Calculated properties

Q: What does PBEsol give for Si substituting for Al (site 1 of 4) in NiCu5Al4 in P3m1 (6.25% Si) (remark: doubtful: differences from other cells or methods may come from unequal k-meshes, smearings or other settings)?
A: The D(E) averaged from about 0.4 eV below to about 0.4 eV above E_F is 0.473 states/eV per atom.

Q: What does OFR2 give for a Se_N center in trigonal dititanium nitride in P3̄m1, trigonal (1-in-9 replacement)?
A: The D(E) averaged from about 0.4 eV below to about 0.4 eV above E_F is 0.730 states/eV per atom.

Task: estimate the HSE06 result for hexagonal Mn₄AuC₂As in P6̄m2, hexagonal.
Answer: D(E) averaged from about 0.4 eV below to about 0.4 eV above E_F 0.353 states/eV per atom, near-E_F spin polarization -16.06 % and largest local magnetic moment (spin contribution) 3.174 Bohr magnetons

Q: What does r2SCAN+SOC give for a Hf_Bi center in anti-ThCr2Si2-type La₂BiO₂ (with 20% hafnium)?
A: The D(E) averaged from about 0.4 eV below to about 0.4 eV above E_F is 0.227 states/eV per atom.

Q: What does HISS give for a Hg_Zn center (site 3 of 3) in orthorhombic Ba₄PdZn₃ in Pmm2, orthorhombic (1-in-12 replacement)?
A: The D(E) averaged from about 0.4 eV below to about 0.4 eV above E_F is 0.694 states/eV per atom.

Q: What does HSE06 give for a V_Sb⁰ center (4-fold site) in tetragonal Sr₂Rh₄PdSb₃ in P4̄m2, tetragonal (30-atom host supercell)?
A: The D(E) averaged from about 0.4 eV below to about 0.4 eV above E_F is 0.486 states/eV per atom.

Task: estimate the HSEsol result for tetragonal Au₅AgGa₂ in I4/mcm, tetragonal.
Answer: D(E) averaged from about 0.4 eV below to about 0.4 eV above E_F 0.200 states/eV per atom

Q: What does r2SCAN+D3(BJ) give for a V_Au⁰ center in tetragonal MgAuSb in I4̄m2, tetragonal (-2% biaxial strain in the (001) plane, 24-atom supercell)?
A: The D(E) averaged from about 0.4 eV below to about 0.4 eV above E_F is 0.127 states/eV per atom.

Task: estimate the HSE06 result for a two-dimensional (2D) nanosheet of Ta₂Te₃ (remark: doubtful).
Answer: D(E) averaged from about 0.4 eV below to about 0.4 eV above E_F 0.224 states/eV per atom

Task: estimate the r2SCAN+SOC result for monoclinic Zr₁₁ScNb₂Rh₁₀ in Cm, monoclinic.
Answer: D(E) averaged from about 0.4 eV below to about 0.4 eV above E_F 0.690 states/eV per atom

Q: What does vdW-DF2 give for a neutral S vacancy (site 4 of 6) in Sn2S3Te in P3m1 (48-atom cell)?
A: The D(E) averaged from about 0.4 eV below to about 0.4 eV above E_F is 0.257 states/eV per atom.

Q: What does PBEsol give for a sheet of Nb2Pt2Se3STe4 (remark: doubtful: the cells may differ in a second way, such as a distortion that only some of them made, so their differences needn't come from the stated change)?
A: The D(E) averaged from about 0.4 eV below to about 0.4 eV above E_F is 0.489 states/eV per atom.

Q: What does MS-B86bl give for monoclinic Y₇Ga₃N₂ in P2/m, monoclinic?
A: The D(E) averaged from about 0.4 eV below to about 0.4 eV above E_F is 0.420 states/eV per atom.

Task: estimate the GFN1-xTB (tight binding) result for Ga substituting for Si (site 2 of 4) in WSi4C5 in P3m1 (1 in 16).
Answer: D(E) averaged from about 0.4 eV below to about 0.4 eV above E_F 0.215 states/eV per atom

Task: estimate the BEEF-vdW result for Si substituting for Au in beta-Ti3Au in Pm-3n (1 in 8).
Answer: D(E) averaged from about 0.4 eV below to about 0.4 eV above E_F 1.168 states/eV per atom

Q: What does PBEsol give for a neutral Sb-on-Zr antisite (17-fold site) in Zr5Sb3P in P63/mcm (36-atom cell)?
A: The D(E) averaged from about 0.4 eV below to about 0.4 eV above E_F is 0.547 states/eV per atom.

Q: What does r2SCAN give for a neutral C vacancy (site 1 of 2) in Ti8C3N2 in C2/m (26-atom cell)?
A: The D(E) averaged from about 0.4 eV below to about 0.4 eV above E_F is 0.593 states/eV per atom.

Task: estimate the PBEsol result for tetragonal Sc₂HfNbGe₂ in P4̄m2, tetragonal.
Answer: D(E) averaged from about 0.4 eV below to about 0.4 eV above E_F 0.750 states/eV per atom

Q: What does WC give for orthorhombic Ta₄CdRh₁₁ in Amm2, orthorhombic (near configuration)?
A: The D(E) averaged from about 0.4 eV below to about 0.4 eV above E_F is 0.571 states/eV per atom.

Task: estimate the r2SCAN result for a neutral Si vacancy (next to 4 Hf, 1 Nb and 4 Si) in HfTiNbSi6 in Cm (36-atom cell).
Answer: D(E) averaged from about 0.4 eV below to about 0.4 eV above E_F 0.582 states/eV per atom

Q: What does vdW-DF give for a Cuᵢ⁰ center in monoclinic Au₅Ag₂Cu in C2/m, monoclinic (32-atom host supercell)?
A: The D(E) averaged from about 0.4 eV below to about 0.4 eV above E_F is 0.279 states/eV per atom.

Task: estimate the rVV10 result for a Zn_Ta center (site 2 of 2) in 4Hb-tantalum disulfide (1-in-12 replacement).
Answer: D(E) averaged from about 0.4 eV below to about 0.4 eV above E_F 0.496 states/eV per atom

Task: estimate the r2SCAN+SOC result for a Sn_Ge center in hexagonal Sc₄GeN₃ in P6₃/mmc, hexagonal (with 16.7% tin).
Answer: D(E) averaged from about 0.4 eV below to about 0.4 eV above E_F 0.188 states/eV per atom

Q: What does AM05 give for a V_Mo⁰ center in cubic TaW₂Mo in Fm3̄m, cubic (32-atom host supercell)?
A: The D(E) averaged from about 0.4 eV below to about 0.4 eV above E_F is 0.596 states/eV per atom.

Q: What does r2SCAN-L give for Mg substituting for Sc in ScTi2InC in P2/m (1 in 6)?
A: The D(E) averaged from about 0.4 eV below to about 0.4 eV above E_F is 0.674 states/eV per atom.

Task: estimate the TASK result for a Pdᵢ⁰ center in orthorhombic Zr₃Pd₃Zn₂Al in Amm2, orthorhombic (27-atom host supercell).
Answer: D(E) averaged from about 0.4 eV below to about 0.4 eV above E_F 0.511 states/eV per atom

Q: What does HSE06 give for a V_Cu⁰ center (next to 4 Ag, 6 Cu and 2 Ti) in orthorhombic Ti₃AgCu₄ in Pmm2, orthorhombic (32-atom host supercell)?
A: The D(E) averaged from about 0.4 eV below to about 0.4 eV above E_F is 0.580 states/eV per atom.

Q: What does r2SCAN+rVV10 give for a V_Ge⁰ center in hexagonal La₂Ni₂GeSi in P6̄m2, hexagonal (24-atom host supercell)?
A: The D(E) averaged from about 0.4 eV below to about 0.4 eV above E_F is 0.857 states/eV per atom.

Q: What does r2SCAN give for Ni substituting for Rh in Nb3Rh in Pm-3n (1 in 8)?
A: The D(E) averaged from about 0.4 eV below to about 0.4 eV above E_F is 0.857 states/eV per atom.

Task: estimate the PBEsol result for monoclinic Fe₅Pt₄Pd in P2/m, monoclinic.
Answer: D(E) averaged from about 0.4 eV below to about 0.4 eV above E_F 0.763 states/eV per atom, near-E_F spin polarization -33.98 % and largest local magnetic moment (spin contribution) 2.926 Bohr magnetons

Q: What does r2SCAN+D3(BJ) give for hexagonal NbW₂C₃ in P6̄m2, hexagonal?
A: The D(E) averaged from about 0.4 eV below to about 0.4 eV above E_F is 0.361 states/eV per atom.

Task: estimate the PBEsol result for Al substituting for Zn in La6Ru2Zn in C2/m (1 in 4).
Answer: D(E) averaged from about 0.4 eV below to about 0.4 eV above E_F 0.976 states/eV per atom